Simulation summary

Calculations on ErPdSn (P-62m) (no spin) with r2SCAN meta-GGA yield a formation energy per atom of -0.99 eV per atom.
With r2SCAN meta-GGA, we obtain for the (001) surface plane of Mn-Fe-Ga compound Mn4Fe3Ga2 (P-1) an E_surf of 1.83 J/m^2.
Calculations on a neutral Co-site vacancy (V_Co) in orthorhombic MnCoGe with r2SCAN meta-GGA yield a change in net magnetic moment per vacancy of -0.46 μB.
With r2SCANh, we obtain for Sn7VO16 (Immm) (remark: the magnetic order is undecided) a max. atomic moment of 0.84 μB, a μ0M of 0.04 T and a FM stabilisation energy against the most favourable competing order of 0.0 meV per magnetic atom.
With r2SCAN meta-GGA, we obtain for the F interstitial (F_i) in Y2Zr2N3 (yttrium zirconium nitride) (C2/m) an E_bind (single F interstitial) of 4.31 eV, a volume change on inserting one F atom of 2.3 Å³ and a net spin moment change of the simulation cell after inserting one fluorine atom of 0.00 μB.
Calculations on SiTe (Cmc21) with r2SCAN+D4 yield a volume per atom of 29.0 Å³ per atom.
Calculations on Cd2GeS4 (I-42m) with DD-RSH-CAM with spin-orbit coupling yield a computed band-gap energy of 3.72 eV.
With optB86b-vdW, we obtain for TiGeO3 (R-3) a magnetization M of 0.00 μB/atom.
With DFT (PBEsol), we obtain for the (21-30) surface of In2Bi (P63/mmc) an E_surf of 0.41 J/m^2.
With r2SCAN+rVV10, we obtain for Cu2HgSnTe3S (Cm) a formation energy per atom of -0.20 eV per atom.
With the study of adsorption in HSE06 (starting from r2SCAN's structures), we obtain for the (20-1) surface of Ti4N (C2/m) a H adsorption energy (HSE06) of -1.43 eV.
With r2SCAN+rVV10, we obtain for ordered GaTe0.5S0.5 (P-6m2) a bulk modulus of 30 GPa.
With r2SCAN meta-GGA, we obtain for NaNi2O4 (Pc) a shear modulus G of 42 GPa and an elastic modulus of 110 GPa.
Calculations on (NO2)SbF6 (Cmmm) (gap: G0W0) with the Bethe-Salpeter equation (on r2SCAN's bands) yield a S1 exciton binding energy (BSE) of 3.325 eV, an energy of the first bright exciton relative to the lowest singlet exciton of 1582 meV, a splitting between the lowest singlet and the first non-dark singlet of 1354 meV, a total oscillator strength of the first bright excitonic transition of 0.14 per nm³, a f_osc (first bright exciton, optimal polarization) of 0.4 per nm³ and an energy of the lowest singlet exciton relative to the lowest triplet of 1431.1 meV.
With HSE06 with spin-orbit coupling, we obtain for AgBiGeTe3 (Imm2) a decrease in the HSE06 bandgap on including SOC of 0.00 eV.
Calculations on CuGeAsSe (Pmn21) with r2SCAN meta-GGA yield a magnetization M of 0.00 μB/atom.
Calculations on AgInSnSe4 (silver indium tin selenide) (I-4) with HSE06+D3 yield a computed band-gap energy of 1.58 eV. Experimentally, AgInSnSe4 (tetragonal) has a band gap of 0.94 eV.
Calculations on the (21-31) surface plane of hexagonal VSi2 with r2SCAN meta-GGA yield an E_surf of 2.22 J/m^2.
With r2SCAN meta-GGA, we obtain for the (151) surface plane of Ta-Be compound Ta2Be3 (Cmcm) an E_surf of 3.18 J/m^2.
Calculations on Ba2SbI (R-3m) with r2SCAN+rVV10 yield a magnetization M of 0.00 μB/atom.
Calculations on ordered AgGa0.0625Al0.9375Te0.5Se1.5 (P1) with HSEsol yield a volume per atom of 25.4 Å³ per atom.
With HSEsol, we obtain for In8As7PS32 (I-4) a computed band-gap energy of 2.99 eV.
With r2SCAN+rVV10, we obtain for hexagonal La2O3 (P-3m1) a bulk modulus of 125 GPa. When La2O3 (P-3m1) is measured, the bulk modulus is 113 GPa (A-type hexagonal).
Calculations on the (10-13) surface plane of Y-Pt-Sn compound YPt2Sn (P63/mmc) with r2SCAN meta-GGA yield an E_surf of 1.30 J/m^2.
Calculations on CaNi2Si3 (C2/m) with r2SCAN meta-GGA yield a magnetization M of 0.00 μB/atom.
With r2SCAN+rVV10, we obtain for the (102) surface plane of Ta-Mo compound Ta2Mo (I4/mmm) an E_surf of 3.29 J/m^2.
Calculations on GdOs2Al2B (gadolinium osmium aluminum boride) (P4/mmm) with r2SCAN meta-GGA yield a max. atomic moment of 7.04 μB, a μ0M of 0.87 T, a Fermi-level spin polarization magnitude of 14 % and a FM stabilisation energy against the most favourable competing order of 4 meV per magnetic atom.
With r2SCAN meta-GGA, we obtain for Pt5Si2 (platinum silicide) (C2/c) a bulk modulus of 218 GPa.
With r2SCAN meta-GGA, we obtain for CoNi7Si8 (P-1) a bulk modulus of 185 GPa.
With r2SCAN meta-GGA, we obtain for the Y-Rh-Al compound Y2Rh3Al9 (Cmcm) a density of 5.23 g/cm³, a formation energy with respect to competing phases of -101 meV per atom, an atomisation energy per atom of 4.96 eV per atom and a DOS at the Fermi level of 0.33 per eV per atom.
With r2SCAN+rVV10, we obtain for the Pt-Cd compound Pt2Cd (Fd-3m) a density of 15.96 g/cm³, a formation energy with respect to competing phases of 100 meV per atom, an atomisation energy per atom of 4.72 eV per atom and a DOS at the Fermi level of 0.70 per eV per atom.
With HSE06 hybrid DFT, we obtain for Cu2ZnGeTe2S2 (C2) a computed band-gap energy of 1.03 eV.